Simulation summary

PBEsol on HSE06 geometries run on AlN (aluminum nitride), point defect Sr(Al), charge +2, spin 3/2, about Cs symmetry, nucleus: Sr with 5 N at 2.26 to 2.93 Å, part of the defect, 2.3 Å from the atom with the most spin (remark: the ground state is unsure) finished: net spin within the atom's Voronoi cell = 0.145 electrons